First-principles data

barium hexafluorogermanate (space group R-3, #148)
functional: PET-MAD-S 1.6 (machine-learned potential)
shear modulus (Hill average): 7.91 GPa
Young's modulus (Hill average): 21.04 GPa
elastic constant C11: 38.24 GPa
elastic constant C12: 14.67 GPa
elastic constant C13: 9.15 GPa
elastic constant C33: 43.33 GPa

CaAgCdSi2 (space group I-4m2, #119)
functional: MACE-MPA-0 (machine-learned potential)
shear modulus (Hill average): 29.42 GPa
Young's modulus (Hill average): 77.17 GPa
elastic constant C11: 113.6 GPa
elastic constant C12: 31.79 GPa
elastic constant C13: 50.79 GPa
elastic constant C33: 125.8 GPa

Na2Li2Zn2SeS3 (space group Cm)
functional: DFT (r2SCAN)
shear modulus (Hill average): 25.60 GPa
Young's modulus (Hill average): 63.92 GPa
highest zone-centre vibration of the computed cell: 462.9 cm⁻¹
energy of mixing from NaLiZnSe2 and NaLiZnS2 in the P3m1 structure: 16.61 meV/atom
Poisson's ratio (Hill average): 0.249
longitudinal speed of sound in a polycrystal: 4.869 km/s

TiTaCr4 (space group F-43m, #216)
functional: MACE-MPA-0 (machine-learned potential)
shear modulus (Hill average): 60.70 GPa
Young's modulus (Hill average): 164.9 GPa
elastic constant C11: 258.6 GPa
elastic constant C12: 161.0 GPa
elastic constant C44: 70.26 GPa
Poisson's ratio (Hill average): 0.358

Ga3Al3Sb5As (space group P3m1, #156)
functional: PET-MAD-S 1.6 (machine-learned potential)
shear modulus (Hill average): 30.93 GPa
Young's modulus (Hill average): 77.82 GPa
elastic constant C11: 98.13 GPa
elastic constant C12: 36.46 GPa
elastic constant C13: 24.19 GPa
elastic constant C33: 116.7 GPa

TaMo4W (space group Amm2, #38)
functional: EAM (force field)
shear modulus (Hill average): 116.7 GPa
Young's modulus (Hill average): 305.4 GPa
highest zone-centre vibration of the computed cell: 253.4 cm⁻¹
energy of mixing from Ta5W and Mo5W in the Cmmm structure: -39.43 meV/atom
Poisson's ratio (Hill average): 0.309
longitudinal speed of sound in a polycrystal: 5.717 km/s

TaNb2C3 (space group P4/nmm, #129)
functional: PET-OMat-S (machine-learned potential)
shear modulus (Hill average): 161.6 GPa
Young's modulus (Hill average): 409.9 GPa
elastic constant C11: 502.4 GPa
elastic constant C12: 245.3 GPa
elastic constant C13: 138.1 GPa
elastic constant C33: 603.0 GPa

K2SF6 (space group Fm-3m)
functional: DFT (PBEsol)
shear modulus (Hill average): 9.44 GPa
Young's modulus (Hill average): 24.42 GPa
elastic constant C11: 30.97 GPa
elastic constant C12: 14.09 GPa
elastic constant C44: 10.17 GPa

BePbSn2Te4 (space group P2/m, #10)
functional: PET-OMAD-S (machine-learned potential)
shear modulus (Hill average): 20.34 GPa
Young's modulus (Hill average): 53.41 GPa
Poisson's ratio (Hill average): 0.313
longitudinal speed of sound in a polycrystal: 3.252 km/s
transverse speed of sound in a polycrystal: 1.697 km/s
elastic Debye temperature: 185.4 K

Sc4Bi3Te (space group Cmmm, #65)
functional: PET-MAD-S 1.6 (machine-learned potential)
shear modulus (Hill average): 32.11 GPa
Young's modulus (Hill average): 81.45 GPa
Poisson's ratio (Hill average): 0.268
longitudinal speed of sound in a polycrystal: 3.749 km/s
transverse speed of sound in a polycrystal: 2.110 km/s
elastic Debye temperature: 233.3 K

CaLaPdZn (space group F-43m, #216)
functional: MACE-MPA-0 (machine-learned potential)
shear modulus (Hill average): 18.97 GPa
Young's modulus (Hill average): 50.15 GPa
elastic constant C11: 73.33 GPa
elastic constant C12: 33.66 GPa
elastic constant C44: 18.42 GPa
Poisson's ratio (Hill average): 0.322

CoCu4Sn (space group F-43m, #216)
functional: PET-OMat-S (machine-learned potential)
remark: not the ground state
shear modulus (Hill average): 33.10 GPa
Young's modulus (Hill average): 90.71 GPa
elastic constant C11: 151.8 GPa
elastic constant C12: 99.07 GPa
elastic constant C44: 38.54 GPa
Poisson's ratio (Hill average): 0.370

Mg3CdZn2O6 (space group P3m1)
functional: SevenNet-l3i5 (machine-learned potential)
shear modulus (Hill average): 35.69 GPa
Young's modulus (Hill average): 96.94 GPa
elastic constant C11: 166.1 GPa
elastic constant C12: 91.44 GPa
elastic constant C13: 86.37 GPa
elastic constant C33: 163.5 GPa

Mg2SeTe (space group P4/mmm)
functional: vdW-DF2
shear modulus (Hill average): 30.80 GPa
Young's modulus (Hill average): 75.44 GPa
elastic constant C11: 89.68 GPa
elastic constant C12: 18.01 GPa
elastic constant C13: 28.51 GPa

RbNa2AgO2 (space group Pnnm, #58)
functional: DFT (PBEsol)
shear modulus (Hill average): 17.71 GPa
Young's modulus (Hill average): 45.17 GPa
Poisson's ratio (Hill average): 0.275
longitudinal speed of sound in a polycrystal: 3.786 km/s
transverse speed of sound in a polycrystal: 2.108 km/s

Ti3SnN2 (space group P63/mmc)
functional: PET-MAD-S 1.6 (machine-learned potential)
shear modulus (Hill average): 95.95 GPa
Young's modulus (Hill average): 240.4 GPa
elastic constant C11: 280.6 GPa
elastic constant C12: 88.44 GPa
elastic constant C13: 109.4 GPa
elastic constant C33: 283.5 GPa

Ti3VCN (space group Imm2, #44)
functional: MACE-MPA-0 (machine-learned potential)
shear modulus (Hill average): 92.88 GPa
Young's modulus (Hill average): 236.7 GPa
Poisson's ratio (Hill average): 0.274
longitudinal speed of sound in a polycrystal: 7.826 km/s
transverse speed of sound in a polycrystal: 4.365 km/s
elastic Debye temperature: 623.1 K

NaCl-type rubidium hydride
functional: DFT (PBEsol)
shear modulus (Hill average): 9.13 GPa
Young's modulus (Hill average): 22.02 GPa
elastic constant C11: 28.37 GPa
elastic constant C12: 4.57 GPa
elastic constant C44: 7.64 GPa
highest zone-centre vibration of the computed cell: 579.1 cm⁻¹

Hf2Ta3WC6 (space group P-3m1, #164)
functional: SevenNet-l3i5 (machine-learned potential)
shear modulus (Hill average): 140.4 GPa
Young's modulus (Hill average): 365.2 GPa
elastic constant C11: 483.4 GPa
elastic constant C12: 198.6 GPa
elastic constant C13: 230.8 GPa
elastic constant C33: 461.5 GPa

Mg6S5Se (space group C2/m)
functional: PET-MAD-S 1.6 (machine-learned potential)
shear modulus (Hill average): 53.54 GPa
Young's modulus (Hill average): 130.5 GPa
Poisson's ratio (Hill average): 0.219
longitudinal speed of sound in a polycrystal: 7.113 km/s
transverse speed of sound in a polycrystal: 4.266 km/s
elastic Debye temperature: 535.0 K

TeO3 (space group R-3c), at 4 GPa
functional: DFT (r2SCAN)
shear modulus (Hill average): 122.6 GPa
Young's modulus (Hill average): 282.1 GPa
elastic constant C11: 258.5 GPa
elastic constant C12: -4.10 GPa
elastic constant C13: 111.9 GPa
elastic constant C33: 332.2 GPa

Mo2RuNi (space group Cmmm, #65)
functional: MACE-MPA-0 (machine-learned potential)
shear modulus (Hill average): 92.40 GPa
Young's modulus (Hill average): 246.9 GPa
Poisson's ratio (Hill average): 0.336
longitudinal speed of sound in a polycrystal: 5.998 km/s
transverse speed of sound in a polycrystal: 2.981 km/s
elastic Debye temperature: 412.8 K

HgZn3Se3Te (space group Pmm2, #25)
functional: Stillinger-Weber (force field)
shear modulus (Hill average): 26.88 GPa
Young's modulus (Hill average): 71.05 GPa
Poisson's ratio (Hill average): 0.321
longitudinal speed of sound in a polycrystal: 4.060 km/s
transverse speed of sound in a polycrystal: 2.083 km/s
elastic Debye temperature: 236.0 K

Ge4SSe2Te (space group Cmmm, #65)
functional: DFT (PBEsol)
shear modulus (Hill average): 46.85 GPa
Young's modulus (Hill average): 113.1 GPa
Poisson's ratio (Hill average): 0.207
longitudinal speed of sound in a polycrystal: 4.687 km/s
transverse speed of sound in a polycrystal: 2.848 km/s
elastic Debye temperature: 335.1 K

Rb2ZrI6 (space group Fm-3m, #225)
functional: DFT (PBEsol)
shear modulus (Hill average): 5.67 GPa
Young's modulus (Hill average): 14.64 GPa
elastic constant C11: 16.60 GPa
elastic constant C12: 9.27 GPa
elastic constant C44: 7.59 GPa

Mg2AgSb (space group Fm-3m, #225)
functional: DFT-LDA
shear modulus (Hill average): 22.84 GPa
Young's modulus (Hill average): 61.13 GPa
elastic constant C11: 100.0 GPa
elastic constant C12: 44.42 GPa
elastic constant C44: 20.03 GPa
Poisson's ratio (Hill average): 0.338

Sc4PAsBi2 (space group P2/m, #10)
functional: MACE-MPA-0 (machine-learned potential)
shear modulus (Hill average): 37.74 GPa
Young's modulus (Hill average): 97.23 GPa
Poisson's ratio (Hill average): 0.288
longitudinal speed of sound in a polycrystal: 4.476 km/s
transverse speed of sound in a polycrystal: 2.442 km/s
elastic Debye temperature: 284.8 K

kesterite Ag2ZnSnTe4
functional: SOGGA
shear modulus (Hill average): 15.87 GPa
Young's modulus (Hill average): 42.95 GPa
elastic constant C11: 62.12 GPa
elastic constant C12: 42.64 GPa
elastic constant C13: 42.01 GPa
elastic constant C33: 60.16 GPa

Sn5PbAs6 (space group Cm, #8)
functional: PET-MAD-S 1.6+D3(BJ) (machine-learned potential)
shear modulus (Hill average): 18.66 GPa
Young's modulus (Hill average): 46.19 GPa
Poisson's ratio (Hill average): 0.238

In2Al5P7 (space group R3m)
functional: PET-MAD-S 1.6 (machine-learned potential)
shear modulus (Hill average): 40.55 GPa
Young's modulus (Hill average): 103.0 GPa
elastic constant C11: 136.1 GPa
elastic constant C12: 47.90 GPa
elastic constant C13: 38.77 GPa
elastic constant C33: 151.1 GPa

CaAuB (space group P-6m2, #187)
functional: PET-OMat-S (machine-learned potential)
shear modulus (Hill average): 28.18 GPa
Young's modulus (Hill average): 75.90 GPa
elastic constant C11: 131.8 GPa
elastic constant C12: 91.76 GPa
elastic constant C13: 56.96 GPa
elastic constant C33: 94.67 GPa

Ta2VCN2 (space group Ama2)
functional: SevenNet-l3i5 (machine-learned potential)
shear modulus (Hill average): 89.05 GPa
Young's modulus (Hill average): 242.3 GPa
Poisson's ratio (Hill average): 0.361
longitudinal speed of sound in a polycrystal: 5.995 km/s
transverse speed of sound in a polycrystal: 2.799 km/s
elastic Debye temperature: 421.5 K